{"formula": "PtY3Gd3Sr4Ba3Te12", "sg": "R3, no. 146", "case": "U: 5, valence: 3", "xc": "r2SCAN+U, with Gd³⁺ and U = 5 eV", "position of the highest filled 4f level by r2SCAN+U [eV]": -9.0, "position of the lowest empty 4f level by r2SCAN+U [eV]": 2.9}
{"formula": "SmAsS", "sg": "Pnma, no. 62", "case": "U: 5, valence: 3", "xc": "r2SCAN+U, with Sm³⁺ and U = 5 eV", "position of the highest filled 4f level by r2SCAN+U [eV]": -5.7, "position of the lowest empty 4f level by r2SCAN+U [eV]": 0.20}
{"formula": "GdVO4", "sg": "I41/amd", "case": "U: 5, valence: 3", "xc": "r2SCAN+U, with Gd³⁺ and U = 5 eV", "position of the highest filled 4f level by r2SCAN+U [eV]": -4.6, "position of the lowest empty 4f level by r2SCAN+U [eV]": 7.5}